Computed values

TbFeB$_2$C$_2$ in #139 was studied in GGA-PBE, where its cell volume per atom equals 9.6 Å3/atom.
ordered Mg$_{0.5}$Zn$_{0.5}$Se in #156 was studied in PET-OMat-S+D3(BJ) (machine-learned potential), where its isotropic shear modulus μ (Hill approximation) equals 19.25 GPa, its polycrystalline Young's modulus (Hill) equals 51.74 GPa, its second-order elastic constant C$_{11}$ equals 82.56 GPa, its second-order elastic constant C$_{12}$ equals 44.56 GPa, its second-order elastic constant C$_{13}$ equals 36.68 GPa and its second-order elastic constant C$_{33}$ equals 96.48 GPa.
vacancy-ordered double perovskite Cs$_2$SnCl$_6$ (uniaxial strain ∥ [001]: +1.6%) was studied in GGA-PBEsol, where its lowest Γ-point phonon frequency excluding acoustic modes (imaginary reported as negative) equals 43.95 1/cm, its mean electronic dielectric constant ε$_∞$ equals 2.959 and its static refractive index n(0) averaged over directions equals 1.720. In experiments on unstrained Cs2SnCl6 (cubic, Fm-3m), the refractive index is 1.672 (at 589 nm).
Within GGA-PBEsol, ordered Nb$_{0.5}$Ta$_{0.5}$C in #123 is found to have a N(E) within ~0.2 eV of E$_F$ of 0.336 states/eV per atom, an average electron speed at the Fermi level of 8.659 10⁵ m/s, an isotropic shear modulus μ (Hill approximation) of 244.1 GPa, a polycrystalline Young's modulus (Hill) of 589.0 GPa, a second-order elastic constant C$_{11}$ of 640.3 GPa and a second-order elastic constant C$_{12}$ of 251.5 GPa.
ZnF$_2$ in #225 was studied in GGA-PBE (remark: doubtful), where its static k value equals 15.4.
Within r²SCAN, Sc$_2$AgGeN$_4$ in #187 (shear strain of +2.25% between the [0001] and [11-20] directions) (remark: doubtful) is found to have a N(E) within ~0.2 eV of E$_F$ of 0.173 states/eV per atom.
ordered Hg$_{0.5}$Zn$_{0.5}$S$_{0.5}$Se$_{0.5}$ in #160 (uniaxial strain ∥ [0001]: +1%) was studied in GGA-PBEsol, where its cell volume per atom equals 24.0 Å3/atom.
SnGe2O6 in C2/c (+1% biaxial strain in the (001) plane, other dimensions held) was studied in HSE06@PBE, where its calculated minimum vertical band gap equals 4.062 eV.